Computed values

With RPBE ΔSCF on r2SCAN+rVV10 geometries, we obtain for a surface Cu atom (bonded to 9 Cu, and to C of the adsorbate; 0.1 Å above the adsorbate-free surface's top heavy atom; one of 6 alike) beside the adsorbed product of the step Co(C5H5)(CO)* → Co(C5H5)* + CO* (earlier: CoCp(CO)2 dissociates at its bond to CO) on bare Cu(111) surface (coverage 1.14 per nm²) (remark: its lab check passed, but had no case like this; may be in another magnetic state; the product may have lower forms) a binding energy of the Cu 2p3/2 photoemission line (zero at the Fermi level, calibrated using one measured line) of 933.02 eV and a ΔE<sub>B</sub>(Cu 2p3/2) relative to the substrate line of 0.20 eV.